Calculated properties

Compound	System	Theory	Remark	Electron-impact total ionization cross section (TICS) at 50 eV [Å²]	Electron-impact total ionization cross section (TICS) at 70 eV [Å²]	Electron-impact total ionization cross section (TICS) at 100 eV [Å²]	Electron-impact total ionization cross section (TICS) at 200 eV [Å²]	Electron-impact total ionization cross section (TICS) at 500 eV [Å²]	Electron-impact total ionization cross section (TICS) at 1000 eV [Å²]
gaseous Ni(CO)(PMe3)	name: carbonyl(trimethylphosphine)nickel	binary-encounter-Bethe (BEB) theory on G0W0 levels//ωB97X-D3(BJ)	not checked against measurements	20.8	22.2	22.1	18.5	11.6	7.29
gaseous AlMePh	name: methyl(phenyl)aluminium	binary-encounter-Bethe (BEB) theory on G0W0 levels//ωB97X-D3(BJ)	not checked against measurements	20.7	21.2	20.2	15.5	8.89	5.34
gaseous TeMe(NHtBu)	name: (tert-butylamido)(methyl)tellurium	binary-encounter-Bethe (BEB) theory on Hartree-Fock orbitals with an ωB97M-V threshold	not checked against measurements	20.1	20.9	20.0	15.5	8.96	5.39
gaseous GaMe(NHMe)	name: methyl(methylamido)gallium	binary-encounter-Bethe (BEB) theory on G0W0 levels//ωB97X-D3(BJ)	not checked against measurements	12.0	12.6	12.2	9.81	5.97	3.72
gaseous Pt(OH)(Me-amd)	name: (N,N'-dimethylacetamidinato)(hydroxo)platinum	binary-encounter-Bethe (BEB) theory on G0W0 levels//ωB97X-D3(BJ)	not checked against measurements	24.3	25.7	25.2	20.3	12.1	7.35
gaseous RhCp(vtms)(CO)	name: carbonyl(cyclopentadienyl)(vinyltrimethylsilane)rhodium	binary-encounter-Bethe (BEB) theory on G0W0 levels//ωB97X-D3(BJ)	not checked against measurements	38.9	40.9	39.6	31.3	18.4	11.1
gaseous Co(C2H4)	name: (ethylene)cobalt	binary-encounter-Bethe (BEB) theory on G0W0 levels//ωB97X-D3(BJ)	not checked against measurements; a ground state's spin is unsure; spin-contaminated	10.1	10.7	10.6	9.02	5.75	3.64
gaseous La(NH2)(NEtMe)2	name: amidobis(ethylmethylamido)lanthanum	binary-encounter-Bethe (BEB) theory on G0W0 levels//ωB97X-D3(BJ)	not checked against measurements	32.3	33.7	32.5	25.4	14.7	8.88
gaseous Sc(NEtMe)2(OH)	name: bis(ethylmethylamido)(hydroxo)scandium	binary-encounter-Bethe (BEB) theory on Hartree-Fock orbitals with an ωB97M-V threshold	not checked against measurements	24.4	26.1	25.6	20.6	12.2	7.44